At the HSE12 level, a sheet of Hf3Ti2S5Se5 in Cm (2 layers) shows an ionization energy of 6.23 eV.

At the rev-vdW-DF2 level, the (010) surface plane of OsBiSe in No. 14 (6.4-Å-thick slab) shows an ionization energy of 4.61 eV.

According to r2SCAN+SOC, the (001) surface plane of Ca<sub>3</sub>Ir<sub>2</sub>Zn<sub>3</sub> in No. 63 (14.8-Å-thick slab) has a density of states within about 0.2 eV of the Fermi level of 0.245 states/eV per atom.

In experiments on NiB (Cmcm), the band gap is 0 eV (metallic, no gap). At the PBEsol level, NiB in No. 62 shows a computed band gap of 0.00 eV.

At the r2SCAN+D3(BJ) level, the Bi<sub>Se</sub> (q = 0) defect (next to 6 Sb) in BiSb<sub>5</sub>Se<sub>3</sub>Te<sub>6</sub> in No. 156 (45-atom host supercell) shows a mean outward shift of the defect site's first shell of neighbours of 0.067 Å and a largest shift of a host atom of 0.128 Å.

At the HSE06 level, Ti<sub>4</sub>As<sub>3</sub> in No. 220 shows a density of states within about 0.4 eV of the Fermi level of 0.607 states/eV per atom.

At the HSE06 level, the Ge<sub>N</sub> defect (6-fold site) in wurtsalt ZnZrN<sub>2</sub> in No. 156 (1 in every 18 substituted) shows a computed widest gap near the Fermi level of 0.935 eV, a computed gap between filled and empty levels of 0.935 eV, a net spin moment of the cell of 1 μB and a largest spin moment on one atom of 0.266 μB.

According to SOGGA11, the Hf<sub>Ta</sub> defect (site 1 of 4) in Ti<sub>3</sub>Ta<sub>4</sub>SiC<sub>4</sub> in No. 156 (1 in every 16 substituted) has a density of states within about 0.4 eV of the Fermi level of 0.460 states/eV per atom.